First-principles data

compound & symmetry & case & method & remark & result \\
\hline
monoclinic ZnCaBa & C2/m & (010) facet, 6.7 Å thick layer & HSE06 hybrid DFT & doubtful: it includes the strain energy of another functional's geometry & surface energy γ 0.4 J/m^2 \\
monoclinic sulfur trioxide & P2$_{1}$/c & $\mathrm{Nb_{S}}$ defect, 1 of 8 replaced & GW (G₀W₀@r2SCAN) & doubtful & theoretical maximum bandgap in the neighbourhood of the Fermi energy 4.367 eV \\
MoPd6Zn & P4/mmm & - & r2SCAN meta-GGA & - & theoretical band gap E$_{g}$ 0.0 eV \\
trigonal FeMgRb$_{2}$H$_{6}$ & P-3m1 & - & DFT (PBEsol) & - & single-crystal elastic constant C44 6.42 GPa; ν$_{VRH}$ 0.242; aggregate compressional wave velocity V$_{P}$ 3.692 km s⁻¹; polycrystalline transverse sound velocity 2.153 km s⁻¹; Debye temperature from elastic wave velocities 290.3 K \\
monoclinic Al$_{5}$Cu$_{4}$Co & C2/m & (100) facet, 20.0 Å thick layer & r2SCAN+rVV10 & doubtful: it includes the strain energy of another functional's geometry & surface energy γ 2.0 J/m^2 \\
Cu2GeS3 & Imm2 & - & r2SCAN+SOC & - & density of states N(E) averaged over approximately E$_{F}$ ± 0.2 eV 0.062 states/eV per atom \\
tetragonal PdSr$_{2}$Ba$_{2}$ & P4/mmm & - & r2SCAN meta-GGA & - & lattice constant a 6.344 Å; lattice parameter c 6.216 Å \\
Ca2VO4 & Pbam & (010) surface, 9.2 Å film & PET-OMat-S (machine-learned potential) & - & surface energy γ 1.2 J/m^2 \\